compound, space group, system, theory, remark, result
Sc3ZrGe2C2, P3m1, "Ti substituting for Sc (site 1 of 3), 1 in 12", r2SCAN+SOC, -, DOS near EF (about ±0.4 eV) 0.249 states/eV per atom
Ru₆GeSi₅, Pmmm, "point defect Mn_Ru (14-fold site), substituted fraction x = 1/12", DFT-HSE06, -, DOS near EF (about ±0.4 eV) 0.134 states/eV per atom
ScHf₂Zr₄Ti, P4/mmm, "point defect Mg_Ti, substituted fraction x = 1/4", DFT-r2SCAN, -, DOS near EF (about ±0.4 eV) 1.326 states/eV per atom
La₂Pd₄AuSb₃, C222, "point defect Cu_Pd (site 2 of 3), substituted fraction x = 1/12", DFT-HSE06, -, DOS near EF (about ±0.4 eV) 0.307 states/eV per atom
Fe3Co4, R-3m, -, HISS, -, DOS near EF (about ±0.4 eV) 0.180 states/eV per atom; spin polarization P close to the Fermi level -4.44 %; maximum site-projected spin moment 3.281 Bohr magnetons
RhCo₆Pt, P4/mmm, -, BEEF-vdW, -, DOS near EF (about ±0.4 eV) 1.202 states/eV per atom; spin polarization P close to the Fermi level -54.76 %; maximum site-projected spin moment 1.751 Bohr magnetons
β-magnesium silver antimonide, -, -, DFT-PBEsol, -, DOS near EF (about ±0.4 eV) 0.175 states/eV per atom
Sc₄P₃Te, P6₃/mmc, -, DFT (LDA), -, DOS near EF (about ±0.4 eV) 0.270 states/eV per atom
Au5Ag3In6Sn2, Pmm2, "neutral In vacancy (site 2 of 4), 32-atom cell", DFT-r2SCAN, -, DOS near EF (about ±0.4 eV) 0.327 states/eV per atom
SrCu₇O₁₂, Im3̄, -, DFT-PBEsol, -, DOS near EF (about ±0.4 eV) 0.596 states/eV per atom
Ti₃Ni₄, R3̄, "point defect Sc_Ni (14-fold site), substituted fraction x = 1/16", DFT-r2SCAN, -, DOS near EF (about ±0.4 eV) 0.935 states/eV per atom
Ba₂CuZn₃Sn₄, C222, "point defect Al_Sn (site 1 of 3), substituted fraction x = 1/12", r2SCAN+SOC, doubtful, DOS near EF (about ±0.4 eV) 0.312 states/eV per atom
Zr₂Pt₉Sn, P4/mmm, -, GAM, -, DOS near EF (about ±0.4 eV) 0.279 states/eV per atom
Ni₂AlGe₃, C222₁, -, DFT-PBEsol, -, DOS near EF (about ±0.4 eV) 0.273 states/eV per atom
Sr₂Ag₃GaAl₄, P4̄m2, -, DFT-HSE06, -, DOS near EF (about ±0.4 eV) 0.384 states/eV per atom
CoTl2GeO6, R3, "In substituting for Ge, 1 in 4", HISS, -, DOS near EF (about ±0.4 eV) 0.092 states/eV per atom; spin polarization P close to the Fermi level -99.87 %; net spin magnetization integrated over the cell 13 Bohr magnetons; maximum site-projected spin moment 2.870 Bohr magnetons
CoAgRu, P2/m, -, DFT-HSE06, -, DOS near EF (about ±0.4 eV) 0.461 states/eV per atom; spin polarization P close to the Fermi level -26.54 %; maximum site-projected spin moment 2.364 Bohr magnetons
HfTiMn₄, F4̄3m, "vanadium at the titanium position, substituted fraction x = 1/4", N12, -, DOS near EF (about ±0.4 eV) 1.315 states/eV per atom; spin polarization P close to the Fermi level 16.58 %; net spin magnetization integrated over the cell 9.934 Bohr magnetons; maximum site-projected spin moment 0.813 Bohr magnetons
Ta₃GaC, Cmcm, "point defect Mo_Ta (15-fold site), substituted fraction x = 1/18", r2SCAN+SOC, -, DOS near EF (about ±0.4 eV) 0.344 states/eV per atom
ZrVN₂, P3m1, -, DFT-r2SCAN, -, DOS near EF (about ±0.4 eV) 0.576 states/eV per atom
TiCoSn, Pnma, "Zn substituting for Sn, 1 in 8", HISS, "doubtful: the average over energy may be far from the value at the Fermi level itself, and can even change the other way", DOS near EF (about ±0.4 eV) 0.354 states/eV per atom
CaPd₂Sn, P6₃/mmc, "point defect Pb_Sn, substituted fraction x = 1/8", vdW-DF-cx, -, DOS near EF (about ±0.4 eV) 0.509 states/eV per atom
Zr₄CuN₂, P2₁/m, -, DFT-r2SCAN, -, DOS near EF (about ±0.4 eV) 0.462 states/eV per atom
TiNb₂C₂, C2/c, "point defect Ag_Ti, substituted fraction x = 1/6", OFR2, -, DOS near EF (about ±0.4 eV) 0.467 states/eV per atom
MnCoB₂, Pmc2₁, "point defect Cr_Mn, 12.5% Cr-doped", AM05, -, DOS near EF (about ±0.4 eV) 0.824 states/eV per atom; spin polarization P close to the Fermi level -16.25 %; net spin magnetization integrated over the cell 12.34 Bohr magnetons; maximum site-projected spin moment 1.464 Bohr magnetons
In5Se8, I-4m2, "Sc substituting for In (6-fold site), 1 in 10", DFT-PBEsol, "doubtful: the average over energy may be far from the value at the Fermi level itself, and can even change the other way", DOS near EF (about ±0.4 eV) 0.634 states/eV per atom
Sr₂CuSi, R3m, "neutral point defect Vac_Sr (site 2 of 2), simulation box of 28 atoms", DFT-PBEsol, -, DOS near EF (about ±0.4 eV) 0.694 states/eV per atom
Pd₅Ag₂Te, I4mm, "neutral point defect Vac_Te, simulation box of 32 atoms", r2SCAN+D3(BJ), -, DOS near EF (about ±0.4 eV) 0.494 states/eV per atom
TiRh₂Al₈, Immm, "neutral point defect Vac_Al (next to 7 Al, 3 Rh and 1 Ti), simulation box of 33 atoms", DFT-HSE06, -, DOS near EF (about ±0.4 eV) 0.326 states/eV per atom
Sc4BiTe3, I4/mmm, -, DFT-HSE06, -, DOS near EF (about ±0.4 eV) 0.531 states/eV per atom
CoTeS2, R-3m, "P substituting for S, 25% P", DFT-HSE06, -, DOS near EF (about ±0.4 eV) 0.299 states/eV per atom
Cr₅B₂P, Fmmm, "point defect Sb_Cr (9-fold site), substituted fraction x = 1/20", DFT (LDA), -, DOS near EF (about ±0.4 eV) 1.004 states/eV per atom